First-principles data

## monoclinic HgZnCd₃SeTe₄ in Pm
DFT-PBEsol results
energy of mixing from Cd3Hg2SeTe4 and Cd3Zn2SeTe4 in the R3m structure: -0.415 meV/atom

## monoclinic HgZn₃Cd₆Se₂Te₈ in Pm
PBEsol+D3(BJ) results
remark: doubtful: it includes the strain energy of another functional's geometry
energy of mixing from Cd3Hg2SeTe4 and Cd3Zn2SeTe4 in the R3m structure: 0.382 meV/atom